Calculated properties

According to RPBE, Li2SbBiO6 (R3) (remark: doubtful) has a hole mass (harmonic mean over directions) of 4.259 m_e.